Mg5N3 (space group Cmcm, orthorhombic) by r2SCAN+rVV10 (remark: the magnetic order is undecided) → largest atomic moment 0.11 μB, magnetisation 0.08 T, size of the spin polarisation at Fermi level 69 %
Sn7Sr8AsO24 (space group P1, triclinic) by r2SCANh → formation energy -2.41 eV/atom
K4Na14Ba9O18 (space group P4mm), (100) surface by r2SCAN+rVV10 (remark: a learned potential puts a cut that couldn't be used 0.38 J/m² lower) → semilocal electron affinity 0.70 eV, semilocal ionisation energy 2.84 eV
BeBaSi (10-13) surface (space group P63/mmc, hexagonal) by r2SCAN+rVV10 → surface energy 0.92 J/m2
corundum-type dititanium trioxide (11-20) surface by DFT (PBEsol) → surface energy 1.43 J/m2
VTaO5 (space group Pnma, orthorhombic) by r2SCAN+U → magnetic moment 0.00 μB/atom
trivanadium heptaoxide (space group I212121, orthorhombic) by r2SCAN+U → formation energy -2.31 eV/atom [lab value: V3O7 (C2/c): formation enthalpy = -2327.9 kJ/mol, or -2.4127 eV/atom (298 K)]
Nb2SnSeS4 (space group P-1, triclinic) by r2SCAN+rVV10 → density 4.89 g/cm³, energy above competing phases 30 meV/atom, cohesive energy 5.03 eV/atom, states at Fermi level 0.36 per eV per atom
NbPd2Pt (space group Pmmn) by r2SCAN meta-GGA → formation energy -0.56 eV/atom
Y3Ni2CuSi5Se (space group Pmmn) by r2SCAN meta-GGA → shear modulus 59 GPa, Young's modulus 149 GPa
Mg2Ni12P7 (space group P-6), (10-10) surface by RPBE → adsorption energy of C by RPBE 2.85 eV, adsorption energy of O by RPBE -0.58 eV, adsorption energy of C less that of O by RPBE 3.43 eV
In8Sc7LaF48 (space group R3, rhombohedral) by r2SCAN0 → density 3.69 g/cm³, energy above competing phases 19 meV/atom
Ta3Al2Si2S12 (space group P-62m, hexagonal) by r2SCAN meta-GGA → calculated band gap 0.00 eV
Ti3SbN (3 1 0) surface (space group Pm-3m, cubic) by r2SCAN meta-GGA → surface energy 1.43 J/m2
Sc2Mg3Si3 (space group P63/mcm) by r2SCAN meta-GGA → density 2.60 g/cm³, energy above competing phases 93 meV/atom, cohesive energy 3.82 eV/atom, states at Fermi level 0.15 per eV per atom
Heusler Co2ZrSn (space group Fm-3m), (110) surface by r2SCAN meta-GGA (remark: on (110), next to Co and Zr) → energy of NH3's fragments side by side in r2SCAN -1.38 eV
Ag7RhC32N24 (space group P1) by r2SCAN+D4 → density 2.69 g/cm³, energy above competing phases 518 meV/atom
Be4Hg14GdLiSe20 (space group P1, triclinic) by r2SCAN+rVV10 → density 7.34 g/cm³, energy above competing phases 64 meV/atom, cohesive energy 2.63 eV/atom
Ti3ZrN4 (space group Pm-3m, cubic), neutral vacancy on the nitrogen sublattice (V_N), N-rich by r2SCAN meta-GGA → formation energy 2.80 eV
V2Cu5CaO12 (space group P21/m, monoclinic) by r2SCAN meta-GGA → formation energy -1.47 eV/atom
La5Si2HI (space group I4/mcm, tetragonal) by r2SCAN meta-GGA → density 5.81 g/cm³, energy above competing phases 97 meV/atom, cohesive energy 4.38 eV/atom
Ta2LaO6 (space group R32, rhombohedral) by r2SCAN meta-GGA → formation energy -3.25 eV/atom
W3Sc2N6 (space group P63/mcm, hexagonal) by r2SCAN meta-GGA → density 10.15 g/cm³, cohesive energy 6.83 eV/atom
Sc2Ag2Ba3O5Te2 (space group I4/mmm, tetragonal) by TASK → calculated excess of the least direct gap over the band gap in TASK 0.17 eV
Ru7Ti6Mg (space group R-3, rhombohedral) by r2SCAN meta-GGA → calculated band gap 0.00 eV
Hf7Sr16PoO32 (space group P-1, triclinic), nonmagnetic calculation by PBE0 → formation energy -3.11 eV/atom
TiRh2Zn3O8 (space group C2/m, monoclinic) by HSE06 hybrid DFT → calculated band gap 2.90 eV
AgYO2 (space group P63/mmc, hexagonal) by HSE06 hybrid DFT → calculated least direct gap 4.35 eV, calculated band gap with spin-orbit coupling 3.83 eV
PbPd5 (0001) surface (space group P-3m1, trigonal), slab: large by RPBE → adsorption energy of H by RPBE -0.51 eV, adsorption energy of S by RPBE -0.85 eV, adsorption energy of H less that of S by RPBE 0.34 eV
Al2CaSiN4 (01-11) surface (space group P3121, trigonal) by r2SCAN meta-GGA (remark: may be polar) → surface energy 2.47 J/m2
nickel(IV) oxide (space group I41/amd, tetragonal) by r2SCAN+U → shear modulus 40 GPa, Young's modulus 110 GPa
Li2CaO2 (space group P-3m1) by DD-r2SCANH → calculated band gap 8.17 eV